second transition state in the aqueous cleavage of the Si-O bond of Si(OH)3-OH by HF, 6 further explicit waters, etchant at 1 mol/L, associative path; at this point: H transfer by B3LYP-D4/C-PCM → Si-O distance (bond to the leaving group) 1.793 Å, magnitude of the imaginary frequency 460 cm-1
the product complex of the gas-phase reaction Si(OCH3)3(CH2CH2CH3) + SiCl(OSiH3)3 → SiCl(OCH3)2(CH2CH2CH3) + Si(OCH3)(OSiH3)3, singlet; second reactant: a molecular model of a chloride; surface modeled: silica by ωB97X-D3(BJ) → Si-O distance (bond that the reaction breaks) 3.54 Å, Si-O Mayer bond order (bond that the reaction breaks) 0.00, Si-Cl distance (bond that the reaction breaks) 4.14 Å, Si-Cl Mayer bond order (bond that the reaction breaks) 0.00, Si-Cl distance (bond that the reaction forms) 2.08 Å, Si-Cl Mayer bond order (bond that the reaction forms) 1.06
fourth intermediate in the aqueous cleavage of the Si-O bond of Si(NH2)2(OH)-OSiH3 (a cluster model of silicon oxynitride) by two HF, 3 further explicit waters, etchant at 1 mol/L, its parts already together, associative path; at this point: adduct by B3LYP-D4/C-PCM → Si-O distance (bond to the leaving group) 1.906 Å, Si-F distance (new bond) 1.706 Å, angle between the new bond and the bond to the leaving group 84 degrees
first intermediate in the aqueous cleavage of the Si-O bond of SiF-O at a corner of the cube Si8O12, whose other corners bear H (a cluster model of SiO2) by HF2⁻, 3 further explicit waters, etchant at 1 mol/L, associative path; at this point: adduct by B3LYP-D4/C-PCM → Si-O distance (bond to the leaving group) 1.753 Å
second intermediate in the aqueous cleavage of the Si-O bond of Si(OH)3-OSi(CH3)3 (a cluster model of a silylated oxide or low-k film) by H3PO4, 3 further explicit waters, etchant at 1 mol/L, associative path; at this point: adduct by B3LYP-D4/C-PCM → Si-O distance (bond to the leaving group) 1.624 Å
first transition state (TS1) in the aqueous reaction of F⁻ with Si(OSiH3)(OH)2-OSiH3 (SiO2 model cluster, Si-O scission), 6 further explicit waters, etchant at 1 mol/L, associative path; at this point: Si-F forms by B3LYP-D4/C-PCM → Si-O distance (bond to the leaving group) 1.671 Å, magnitude of the imaginary frequency 137 cm-1, Si-F distance (forming bond) 2.193 Å, angle between the forming bond and the bond to the leaving group 176 degrees
intermediate in the aqueous cleavage of the Si-O bond of SiF-O at a corner of the cube Si8O12, whose other corners bear H (a cluster model of SiO2) by acid hydrolysis with H3O⁺, 3 further explicit waters, etchant at 1 mol/L, associative path; at this point: adduct by B3LYP-D4/C-PCM → Si-O distance (bond to the leaving group) 1.732 Å
first transition state in the aqueous cleavage of the Si-O bond of Si(OH)3-OC2H5 (a cluster model of deposited SiO2) by water, 3 further explicit waters, in pure water, associative path; at this point: Si-O forms by B3LYP-D4/C-PCM → Si-O distance (bond to the leaving group) 1.663 Å, magnitude of the imaginary frequency 94 cm-1, Si-O distance (forming bond) 2.176 Å, angle between the forming bond and the bond to the leaving group 83 degrees
second intermediate in the aqueous cleavage of the Si-O bond of Si(OSiH3)F2-OSiH3 (a cluster model of SiO2) by F⁻, 2 further explicit waters, etchant at 1 mol/L, associative path; at this point: adduct by B3LYP-D4/C-PCM → Si-O distance (bond to the leaving group) 1.745 Å
the third transition state in the aqueous cleavage of the Si-O bond of Si(OH)2F-OSi(OH)3 (a cluster model of SiO2) by HF, 4 further explicit waters, etchant at 1 mol/L, associative path; at this point: Si-O breaks by B3LYP-D4/C-PCM → Si-O distance (bond to the leaving group) 2.216 Å, magnitude of the imaginary frequency 120 cm-1
2nd intermediate of water cleaving the Si–O bond of Si(OH)2F–OSiH3 (cluster model, SiO2) in aqueous solution, 2 further explicit waters, in pure water, associative path; at this point: adduct by B3LYP-D4/C-PCM → Si-O distance (bond to the leaving group) 1.786 Å
intermediate IM2 in the attack of H3PO4 on Si(OH)3-OSi(OSiH3)3 (a molecular model of SiO2) leading to Si–O cleavage in water, 3 further explicit waters, etchant at 1 mol/L, associative path; at this point: adduct by B3LYP-D4/C-PCM → Si-O distance (bond to the leaving group) 1.975 Å
post-reactive complex for HfH2(CH3O)2 + SiH4 → HfH3(CH3O) + SiH3OCH3 (ligand exchange, gas phase), singlet by ωB97X-D3(BJ) → Si-O distance (bond that the reaction forms) 1.71 Å, Si-O Mayer bond order (bond that the reaction forms) 0.84
third transition state in the aqueous cleavage of the Si-O bond of Si(OH)3-OSn(OH)3 (a cluster model of a silicate of Sn) by HF, 3 further explicit waters, etchant at 1 mol/L, associative path; at this point: Si-O breaks by B3LYP-D4/C-PCM → Si-O distance (bond to the leaving group) 2.284 Å, magnitude of the imaginary frequency 139 cm-1
second transition state in the aqueous cleavage of the Si-O bond of Si(OSiH3)2F-OSiH3 (a cluster model of SiO2) by water (helped by acetic acid), 3 further explicit waters, etchant at 1 mol/L, associative path; at this point: Si-O breaks and 2 H transfers by B3LYP-D4/C-PCM → Si-O distance (bond to the leaving group) 1.802 Å, magnitude of the imaginary frequency 414 cm-1
reactant complex of the gas-phase reaction Hf(CH3O)3Cp + cyclo[NHSiH2NHSiH2] → Hf(NHSiH2NHSiH2OCH3)(CH3O)2Cp, singlet; second reactant: a molecular model of a silazane ring of two Si; surface modeled: silicon nitride by ωB97X-D3(BJ) → Si-O distance (bond that the reaction forms) 1.92 Å, Si-O Mayer bond order (bond that the reaction forms) 0.48